First-principles data

When SnGeS3 (P2_1/c) is calculated with r2SCAN+rVV10, the mean electron effective mass is 1.00 electron masses.
When Mg2Zr2NiPtZn2 (P-4m2) is calculated with DFT (r2SCAN), the mean Bader charge (Mg) is 1.58 e, the mean Bader charge (Zr) is 1.41 e, the mean Bader charge (Ni) is -1.74 e, the mean Bader charge (Pt) is -2.38 e and the mean Bader charge (Zn) is -0.93 e.
When Rb3U3TiS8 (R-3m) is calculated with r2SCAN+rVV10, the formation energy is -1.7 eV per atom.
When MnGe6Se8 (R-3) is calculated with r2SCAN+rVV10, the bulk modulus is 27 GPa.